First-principles data

compound, system, functional, remark, electric quadrupole coupling constant C_Q of the ²H nucleus [MHz], quadrupole asymmetry parameter η
amorphous InGaZnO4 of low density (5.24 g/cm³), "H atom (of a hydroxyl; nearest O at 0.987 and 1.78 Å; its O has In at 2.13 Å (which has 5 O), In at 2.19 Å (6 O)) at interstitial H (charge +1; as a hydroxyl; nearest metals In at 2.6 Å, In at 2.6 Å, In at 2.9 Å, Ga at 3.1 Å and In at 3.1 Å)", LAK on r2SCAN geometries, "such values missed their lab check, which had only other elements; a learned potential made the glass", 0.225, 0.12